Simulation summary

Task: estimate the r²SCAN result for rhombohedral CsK$_2$Au$_3$Sb$_2$ (space group R$\bar{3}$m).
Answer: volumetric mass density 6.71 g/cc, energy relative to competing phases -15 meV atom⁻¹ and crystal binding energy relative to isolated atoms 2.79 eV/atom